r2SCAN+rVV10 predicts that Ba₂IrCuN (space group P4/mmm, No. 123) has an unscreened intraband plasma energy of 4.30 eV, a minimum unscreened plasma energy over polarizations of 3.34 eV, a lowest-energy plasmon of 10.97 eV, an interband transition threshold of 0.68 eV, a Q_LSP (−ε′/ε″) at 633 nm of 0.06 and a solar energy absorption of an opaque layer of 52 %.

HSE gives C₉H₁₁ClFNPd (space group P1̄, No. 2) a calculated band gap of 4.19 eV.

r²SCAN gives Ta4CP2 (space group P-62m) a resistivity × MFP, worst axis of 22.6 ×10⁻¹⁶ Ω m².

r²SCAN predicts that Y₂Pd₂Ge₃ (space group Cmcm, No. 63) has an interband ε2 at 0.5 eV of 35, an interband ε2 at 0.75 eV of 21, an interband ε2 at 1 eV of 23, an interband ε2 at 1.25 eV of 24, an interband ε2 at 1.5 eV of 21 and an interband ε2 at 2 eV of 18.